Calculated properties

GGA-PBEsol predicts that BaHfSb₂O₈ [P3̄m1] has a lowest optical phonon at the zone centre (negative if imaginary) of -72.19 cm⁻¹. HSE gives MnPt₄Zn [P4/mmm] (remark: not the ground state) a lowest optical phonon at the zone centre (negative if imaginary) of 51.89 cm⁻¹. GGA-PBEsol gives Sc₃CAs [Cmcm] a lowest optical phonon at the zone centre (negative if imaginary) of 123.1 cm⁻¹. r²SCAN predicts that Co₄AgAl₅ [P4/mmm] has a lowest optical phonon at the zone centre (negative if imaginary) of 67.73 cm⁻¹. MACE-MPA-0 (machine-learned potential) predicts that Ca₅CrSe₆ [C2/m] has a lowest optical phonon at the zone centre (negative if imaginary) of 68.69 cm⁻¹. PET-MAD-S 1.6 (machine-learned potential) predicts that BaMgNH [P63mc] has a lowest optical phonon at the zone centre (negative if imaginary) of 55.24 cm⁻¹. r²SCAN predicts that an atomically thin sheet of TiS₂ has a lowest optical phonon at the zone centre (negative if imaginary) of 136.3 cm⁻¹. PET-MAD-S 1.6 (machine-learned potential) gives In₆S₂Te₇ [C2/m] a lowest optical phonon at the zone centre (negative if imaginary) of -46.02 cm⁻¹. MACE-MPA-0 (machine-learned potential) gives Si₂PN₃ [P2₁] a lowest optical phonon at the zone centre (negative if imaginary) of -173.4 cm⁻¹. r²SCAN gives antifluorite Mg₂Sn [Fm3̄m] a lowest optical phonon at the zone centre (negative if imaginary) of 194.6 cm⁻¹. PET-OMat-S (machine-learned potential) gives As₄SSe₅ [C2/m] a lowest optical phonon at the zone centre (negative if imaginary) of -160.8 cm⁻¹. PET-OMat-S (machine-learned potential) predicts that Au4Zn5 [I4/mmm] has a lowest optical phonon at the zone centre (negative if imaginary) of -40.96 cm⁻¹. PET-OMat-S (machine-learned potential) gives WSn2O6 [P42/mnm] a lowest optical phonon at the zone centre (negative if imaginary) of 94.36 cm⁻¹. MACE-MPA-0 (machine-learned potential) gives LuTeSe2O [P4/nmm] a lowest optical phonon at the zone centre (negative if imaginary) of 23.32 cm⁻¹. PET-OMat-S (machine-learned potential) gives Ba₃LaAg₄ [P4/mmm] a lowest optical phonon at the zone centre (negative if imaginary) of 22.53 cm⁻¹. vdW-DF3-opt1 predicts that Ba2HgMoO6 [Fm-3m] has a lowest optical phonon at the zone centre (negative if imaginary) of -133.6 cm⁻¹. MACE-MPA-0 (machine-learned potential) predicts that Mn₇CuO₈ [P4/mmm] (remark: not the ground state) has a lowest optical phonon at the zone centre (negative if imaginary) of 76.65 cm⁻¹. HSEsol predicts that LaCr2AlO6 [R3] (remark: not the ground state) has a lowest optical phonon at the zone centre (negative if imaginary) of 119.9 cm⁻¹. PET-OMat-S (machine-learned potential) predicts that Mg₄As₂N [I4/mmm] has a lowest optical phonon at the zone centre (negative if imaginary) of 91.69 cm⁻¹. GGA-PBEsol predicts that Ru₂CoPt₄Ag [P4/mmm] has a lowest optical phonon at the zone centre (negative if imaginary) of 85.61 cm⁻¹. PET-OMat-S (machine-learned potential) predicts that Ti2Mn3Al [Cmmm] has a lowest optical phonon at the zone centre (negative if imaginary) of 151.7 cm⁻¹. SevenNet-0 (machine-learned potential) gives LaYO₂Te [I4mm] a lowest optical phonon at the zone centre (negative if imaginary) of 55.01 cm⁻¹. HSE gives NiCu₂Al₄ [Cmmm] a lowest optical phonon at the zone centre (negative if imaginary) of 103.4 cm⁻¹. PET-OMat-S (machine-learned potential) gives KRbCd₂Co₂Cl₁₂ [C2] a lowest optical phonon at the zone centre (negative if imaginary) of 20.89 cm⁻¹. EAM (force field) gives Fe5Pd [P-3m1] a lowest optical phonon at the zone centre (negative if imaginary) of 50.17 cm⁻¹. r²SCAN gives hcp Cu ((0001) biaxial strain, ε∥ = +4.5%, ε⊥ = 0) a lowest optical phonon at the zone centre (negative if imaginary) of 110.7 cm⁻¹. GGA-PBEsol predicts that In2Ga2S3Te [Pm] has a lowest optical phonon at the zone centre (negative if imaginary) of 40.56 cm⁻¹. vdW-DF-C09 gives BaPbTe₂ [P4/mmm] a lowest optical phonon at the zone centre (negative if imaginary) of -41.43 cm⁻¹. GFN1-xTB (tight binding) gives CuPt-ordered Ga₂PAs (at p = 1 GPa) a lowest optical phonon at the zone centre (negative if imaginary) of 57.95 cm⁻¹. rVV10 predicts that C18H10Cl2O2S2 [P-1] (-3.6% uniaxial strain along [100]) has a lowest optical phonon at the zone centre (negative if imaginary) of 57.64 cm⁻¹. PET-OMat-S (machine-learned potential) gives Fe₈Ag [I4/mmm] a lowest optical phonon at the zone centre (negative if imaginary) of 80.84 cm⁻¹. rVV10 gives C14H12F12I2N2 [P-1] (at 6 GPa) a lowest optical phonon at the zone centre (negative if imaginary) of 47.56 cm⁻¹.